| compound | space group | theory | calculated energy band gap [eV] |
|---|---|---|---|
| Ba3Pd3Ge | Cmcm | r²SCAN | 0.0 |